According to DD-PBE0 on HSE06 geometries, a substitutional arsenic impurity at the silicon site next to a substitutional carbon impurity at the oxygen site in α-quartz SiO2 (charge 0, spin 1/2, about C1 symmetry, nucleus: O with 1 Si at 1.61 Å and 1 As at 1.80 Å, 2.74 Å from the atom with the most spin) has an isotropic ¹⁷O hyperfine coupling a of -15.2 MHz, an axial ¹⁷O hyperfine coupling b (A∥ = a + 2b) of -4.97 MHz, a quadrupole coupling eQVzz/h of ¹⁷O of -6.28 MHz and a net spin on the atom (in its Voronoi cell) of 0.027 electrons.